LDA run on Sc2Y2As3S [Cmmm] (remark: doubtful: it includes the strain energy of another functional's geometry) finished: mixing enthalpy with respect to Cmmm Sc4As3S and Cmmm Y4As3S = 55.47 meV per atom